BEEF-vdW on rev-vdW-DF2 geometries predicts that an ordered monolayer of the phosphonic acid C11H25O4P (R-PO(OH)2 → RPO3H* + ½ H2, R = 11-hydroxyundecyl) on pristine Ag(111) (remark: not checked against measurements; a small difference, which magnifies errors) has an energy change per molecule added on taking the packing density from 3.47 to 3.97 per nm² (negative if energy is released) of -1.5 eV and an energy change per molecule added on taking the packing density from 3.97 to 4.63 per nm² (negative if energy is released) of -0.4 eV. r²SCAN+rVV10 on rev-vdW-DF2 geometries predicts that an ordered monolayer of the phosphonic acid C11H25O4P (R-PO(OH)2 → RPO3H* + H*, R = 11-hydroxyundecyl, H* on a surface anion) on adsorbate-free rutile-type SnO2(110) (remark: not checked against measurements; sensitive to the slab's thickness; a small difference, which magnifies errors; at one density or more, not every molecule is bonded to the surface; at one density or more, a proton has passed between the heads, so the equation gives their average form) has an energy change per molecule added on taking the packing density from 3.11 to 4.66 per nm² (negative if energy is released) of -2.3 eV. BEEF-vdW on rev-vdW-DF2 geometries gives an ordered monolayer of the phosphonic acid C11H23O3P (R-PO(OH)2 → RPO3H* + ½ H2, R = undec-10-enyl) on pristine Ir(111) (remark: not checked against measurements; a thicker slab probably binds a little more strongly; a small difference, which magnifies errors) an energy change per molecule added on taking the packing density from 3.93 to 4.49 per nm² (negative if energy is released) of -0.1 eV and an energy change per molecule added on taking the packing density from 4.49 to 5.24 per nm² (negative if energy is released) of -1.2 eV. r²SCAN+rVV10 on rev-vdW-DF2 geometries predicts that an ordered monolayer of the alkyne C6H10 (R-C≡CH → RCC* + ½ H2, R = butyl) on bare Al(111) (remark: not checked against measurements; a thicker slab binds a little more weakly; a small difference, which magnifies errors) has an energy change per molecule added on taking the packing density from 3.63 to 4.15 per nm² (negative if energy is released) of -0.2 eV and an energy change per molecule added on taking the packing density from 4.15 to 4.84 per nm² (negative if energy is released) of -0.4 eV. rev-vdW-DF2 predicts that an ordered monolayer of the thiol C6HF5S (R-SH → RS* + H*, R = pentafluorophenyl, H* on a surface anion) on adsorbate-free rutile-type TiO2(110) (remark: not checked against measurements; sensitive to the slab's thickness; a small difference, which magnifies errors; at one density or more, not every molecule is bonded to the surface; at one density or more, protons moved, so the layer isn't quite the equation's product) has an energy change per molecule added on taking the packing density from 2.61 to 3.49 per nm² (negative if energy is released) of -0.8 eV. optB88-vdW on rev-vdW-DF2 geometries gives an ordered monolayer of the thiol C18H38S (R-SH → RS* + H*, R = octadecyl, H* on a surface anion) on bare tetragonal SrTiO3(001), SrO-ended (remark: not checked against measurements; a small difference, which magnifies errors; at one density or more, protons moved, so the layer isn't quite the equation's product) an energy change per molecule added on taking the packing density from 3.30 to 4.95 per nm² (negative if energy is released) of -3.0 eV. rev-vdW-DF2 gives an ordered monolayer of the carboxylic acid C7H6O2 (R-COOH → RCOO* + H*, R = phenyl, H* on a surface anion) on pristine AlN(10-10) (remark: not checked against measurements; a small difference, which magnifies errors) an energy change per molecule added on taking the packing density from 2.59 to 3.24 per nm² (negative if energy is released) of -5.0 eV and an energy change per molecule added on taking the packing density from 3.24 to 4.32 per nm² (negative if energy is released) of -2.7 eV. optB88-vdW on rev-vdW-DF2 geometries predicts that an ordered monolayer of the amine C8H19N (R-NH2 → RNH2*, R = octyl) on pristine Cu(110) (remark: not checked against measurements; a thicker slab binds a little more weakly; a small difference, which magnifies errors) has an energy change per molecule added on taking the packing density from 3.72 to 4.46 per nm² (negative if energy is released) of -1.2 eV and an energy change per molecule added on taking the packing density from 4.46 to 5.58 per nm² (negative if energy is released) of -1.4 eV.